Calculated properties

Formula; Space group; Case; Method; Result
Ta₂V₂AuC₃; P6₃/mmc; -; DFT (r2SCAN); mean absorption of a small sphere in water from 400 to 700 nm 13.1 μm² per μm³
Sc₄RhIn; F4̄3m; wavelength: 633, thickness: 10; DFT (PBEsol); "mean absorption of a small sphere in water from 400 to 700 nm 16.9 μm² per μm³; mean absorption of a small sphere in water from 700 to 1350 nm 5.3 μm² per μm³; mean ε2 of the transitions between bands from 800 to 2500 nm 41.0"
Sr₅Sn₃; P6₃/mcm; wavelength: 633, thickness: 10; DFT (r2SCAN); "mean absorption of a small sphere in water from 400 to 700 nm 21.6 μm² per μm³; mean absorption of a small sphere in water from 700 to 1350 nm 6.1 μm² per μm³; mean ε2 of the transitions between bands from 800 to 2500 nm 13.6"
FeCoSi₂; P2₁; -; DFT (r2SCAN); mean absorption of a small sphere in water from 400 to 700 nm 9.7 μm² per μm³
Bi₁₀Se₃; R3̄m; -; DFT (r2SCAN); mean absorption of a small sphere in water from 400 to 700 nm 8.0 μm² per μm³
Tm₆Ni₂Sn; Immm; wavelength: 633, thickness: 10; DFT (PBEsol); "mean absorption of a small sphere in water from 400 to 700 nm 17.1 μm² per μm³; mean absorption of a small sphere in water from 700 to 1350 nm 5.3 μm² per μm³; mean ε2 of the transitions between bands from 800 to 2500 nm 42.6"
Ti₅Te₄; I4/m; -; DFT (r2SCAN); mean absorption of a small sphere in water from 400 to 700 nm 19.1 μm² per μm³
Ti5NbC3; C2/m; wavelength: 633, thickness: 10; DFT (r2SCAN); "mean absorption of a small sphere in water from 400 to 700 nm 18.3 μm² per μm³; mean absorption of a small sphere in water from 700 to 1350 nm 5.2 μm² per μm³; mean ε2 of the transitions between bands from 800 to 2500 nm 38.7"
CuNi₃O₆; Cmmm; -; DFT (r2SCAN); mean absorption of a small sphere in water from 400 to 700 nm 18.9 μm² per μm³
Ni3C; R-3c; wavelength: 633, thickness: 10; DFT (PBEsol); "mean absorption of a small sphere in water from 400 to 700 nm 15.5 μm² per μm³; mean absorption of a small sphere in water from 700 to 1350 nm 5.9 μm² per μm³; mean ε2 of the transitions between bands from 800 to 2500 nm 37.1"
Hf₄C₃; C2/m; wavelength: 633, thickness: 10; DFT (r2SCAN); "mean absorption of a small sphere in water from 400 to 700 nm 15.2 μm² per μm³; mean absorption of a small sphere in water from 700 to 1350 nm 7.0 μm² per μm³; mean ε2 of the transitions between bands from 800 to 2500 nm 21.4"
Cr2TiTe4; C2/m; -; DFT (r2SCAN); mean absorption of a small sphere in water from 400 to 700 nm 12.4 μm² per μm³
chromium aluminum carbide MAX phase; P6₃/mmc; -; DFT (r2SCAN); mean absorption of a small sphere in water from 400 to 700 nm 11.0 μm² per μm³
HoMn2; P63/mmc; -; DFT (r2SCAN); mean absorption of a small sphere in water from 400 to 700 nm 18.9 μm² per μm³
YCoGa2; Cmcm; wavelength: 633, thickness: 10; DFT (r2SCAN); "mean absorption of a small sphere in water from 400 to 700 nm 15.5 μm² per μm³; mean absorption of a small sphere in water from 700 to 1350 nm 5.9 μm² per μm³; mean ε2 of the transitions between bands from 800 to 2500 nm 33.0"
Er6Ga2Al; Pnma; wavelength: 633, thickness: 10; r2SCAN+rVV10; "mean absorption of a small sphere in water from 400 to 700 nm 17.8 μm² per μm³; mean absorption of a small sphere in water from 700 to 1350 nm 5.2 μm² per μm³; mean ε2 of the transitions between bands from 800 to 2500 nm 37.1"
Sc4CP2; R-3m; -; DFT (r2SCAN); mean absorption of a small sphere in water from 400 to 700 nm 15.3 μm² per μm³
Ba₄Nb₂₅O₄₀; P2/m; wavelength: 633, thickness: 10; DFT (PBEsol); "mean absorption of a small sphere in water from 400 to 700 nm 17.8 μm² per μm³; mean absorption of a small sphere in water from 700 to 1350 nm 5.7 μm² per μm³; mean ε2 of the transitions between bands from 800 to 2500 nm 9.0"
YGe₂; Cmmm; wavelength: 633, thickness: 10; DFT (PBEsol); "mean absorption of a small sphere in water from 400 to 700 nm 13.8 μm² per μm³; mean absorption of a small sphere in water from 700 to 1350 nm 3.9 μm² per μm³; mean ε2 of the transitions between bands from 800 to 2500 nm 57.6"
SrInBi; Pnma; -; DFT (r2SCAN); mean absorption of a small sphere in water from 400 to 700 nm 11.6 μm² per μm³
PrY₃Zn₂; P4/mmm; -; DFT (r2SCAN); mean absorption of a small sphere in water from 400 to 700 nm 17.9 μm² per μm³
Mg₅Ga₂ (pentamagnesium digallide); Ibam; wavelength: 633, thickness: 10; DFT (r2SCAN); "mean absorption of a small sphere in water from 400 to 700 nm 7.2 μm² per μm³; mean absorption of a small sphere in water from 700 to 1350 nm 2.7 μm² per μm³; mean ε2 of the transitions between bands from 800 to 2500 nm 32.3"
Sc₄Al₂O; I4/mmm; -; DFT (r2SCAN); mean absorption of a small sphere in water from 400 to 700 nm 20.3 μm² per μm³
CrTiVTe₄; Cm; -; DFT (r2SCAN); mean absorption of a small sphere in water from 400 to 700 nm 11.3 μm² per μm³